Calculated properties

Compound & Space group & Functional & Bulk modulus [GPa] \\
\hline
Cd3PI2Br & Pm & r²SCAN+rVV10 & 21 \\
LaAu4Zn6 & P-6m2 & r2SCAN meta-GGA & 105 \\
TiSiTe & P4/nmm & r²SCAN+rVV10 & 55 \\
Au2InAl3 & P-4m2 & r2SCAN meta-GGA & 107 \\
Heusler Ru2NbGa & Fm-3m & r2SCAN meta-GGA & 252 \\
La2AgIn8 & P4/mmm & r2SCAN meta-GGA & 56 \\
TiTa2Se4 & C2/m & r2SCAN meta-GGA & 92 \\
FeTh2S5 & C2/c & r2SCAN meta-GGA & 89 \\
Sr2CaPt & Pnma & r2SCAN meta-GGA & 26 \\
SrLaPt10 & Pmmm & r2SCAN meta-GGA & 185 \\
KBCl4 & P2_1/m & r²SCAN+rVV10 & 13 \\
MgZn2IrO6 & R3 & r2SCAN meta-GGA & 169 \\
LaNiN & P4_2/mmc & r2SCAN meta-GGA & 132 \\
Sc6AgZn5 & Cmmm & r2SCAN meta-GGA & 83 \\
PbCdF6 & R-3 & r2SCAN meta-GGA & 18 \\
K2Hg7 & P-3m1 & r2SCAN meta-GGA & 19 \\
Y2Re3Si5 & P4/mnc & r2SCAN meta-GGA & 174 \\
Ca2LaY & P4mm & r2SCAN meta-GGA & 23 \\
HfZrIr2Sb2 & Pm & r2SCAN meta-GGA & 166 \\
Ba5Bi2P & C2/c & r²SCAN+rVV10 & 25 \\
Zr3NbAl2 & P-3m1 & r2SCAN meta-GGA & 118 \\
SrCaCuO3 & Imm2 & r2SCAN meta-GGA & 115 \\
Ba2Y3S6 & C2/m & r²SCAN+rVV10 & 58 \\
NaTl-type LiGa & - & r2SCAN meta-GGA & 51 \\